CaSc2Au3 (P4/mmm) by DFT-r2SCAN => quadrupole coupling size (Sc) 3.86 MHz, highest NQR line (Sc) 0.828 MHz
NiRu2 intermetallic (No. 15) by DFT-r2SCAN => quadrupole coupling size (Ru) 33.9 MHz, highest NQR line (Ru) 9.82 MHz
NiCrTeO6 (No. 163) by r²SCAN+U => quadrupole coupling size (Cr) 34.6 MHz, highest NQR line (Cr) 17.3 MHz, field gradient Vzz (Te) 4.06 ×10²¹ V/m², field gradient's asymmetry (Te) 0.00, field gradient Vzz (O) -9.19 ×10²¹ V/m², field gradient's asymmetry (O) 0.97
CaB3O5(OH) (Pna21) by DFT-r2SCAN => quadrupole coupling size (H) 0.262 MHz, highest NQR line (H) 0.201 MHz
TiGeSe4 (Cmc21) by r²SCAN+rVV10 => quadrupole coupling size (Ge) 59.9 MHz, highest NQR line (Ge) 9.95 MHz
LaRh2B2N (I4/mmm) by DFT-r2SCAN => quadrupole coupling size (N) 0.300 MHz, highest NQR line (N) 0.225 MHz
uranium copper arsenide UCu2As2 (No. 164) by DFT-r2SCAN => quadrupole coupling size (As) 8.78 MHz, highest NQR line (As) 4.39 MHz
Mg3HfZr3 (P63/m) by DFT-r2SCAN => quadrupole coupling size (Hf) 533 MHz, highest NQR line (Hf) 114 MHz, field gradient Vzz (Zr) -5.06 ×10²¹ V/m², field gradient's asymmetry (Zr) 0.63, quadrupole coupling size (Zr) 21.5 MHz, highest NQR line (Zr) 6.06 MHz
calcium copper arsenide CaCuAs (No. 194) by DFT-r2SCAN => quadrupole coupling size (Cu) 52.3 MHz, highest NQR line (Cu) 26.2 MHz, field gradient Vzz (As) -3.06 ×10²¹ V/m², field gradient's asymmetry (As) 0.00, quadrupole coupling size (As) 23.0 MHz, highest NQR line (As) 11.5 MHz
Ti3MnRu2Al3 (P-62m) by DFT-r2SCAN => quadrupole coupling size (Mn) 49.0 MHz, highest NQR line (Mn) 14.7 MHz, field gradient Vzz (Ru) 0.46 ×10²¹ V/m², field gradient's asymmetry (Ru) 0.00, quadrupole coupling size (Ru) 5.12 MHz, highest NQR line (Ru) 1.54 MHz
calcium zinc ruthenium oxide Ca2ZnRuO6 (No. 12) by DFT-r2SCAN => quadrupole coupling size (Zn) 2.76 MHz, highest NQR line (Zn) 0.778 MHz, field gradient Vzz (Ru) -3.03 ×10²¹ V/m², field gradient's asymmetry (Ru) 0.29, quadrupole coupling size (Ru) 33.7 MHz, highest NQR line (Ru) 9.96 MHz
magnesium nickel ruthenium germanide Mg2NiRuGe2 (No. 72) by DFT-r2SCAN => quadrupole coupling size (Ni) 3.79 MHz, highest NQR line (Ni) 2.18 MHz, field gradient Vzz (Ru) -6.80 ×10²¹ V/m², field gradient's asymmetry (Ru) 0.73, quadrupole coupling size (Ru) 75.6 MHz, highest NQR line (Ru) 20.9 MHz
Ca2PtIn6 intermetallic (No. 164) by DFT-r2SCAN => quadrupole coupling size (In) 114 MHz, highest NQR line (In) 18.8 MHz
zinc manganese telluride ZnMnTe2 (No. 115) by r²SCAN+rVV10 => quadrupole coupling size (Mn) 8.16 MHz, highest NQR line (Mn) 2.45 MHz, field gradient Vzz (Te) -10.1 ×10²¹ V/m², field gradient's asymmetry (Te) 0.87
sodium lithium copper oxide NaLiCu2O4 (No. 8) by DFT-r2SCAN => quadrupole coupling size (Li) 0.193 MHz, highest NQR line (Li) 0.108 MHz
palladium gallium germanide Pd8GaGe2 (No. 12) by DFT-r2SCAN => quadrupole coupling size (Ge) 10.7 MHz, highest NQR line (Ge) 1.75 MHz